single O atom inserted into amorphous Ti37Al27C36, averaged over cells by r²SCAN on a learned potential's geometries (remark: a learned potential made the glass; too high, as those sites weren't relaxed in DFT) → median energy of its other sites above the most stable 2.25 eV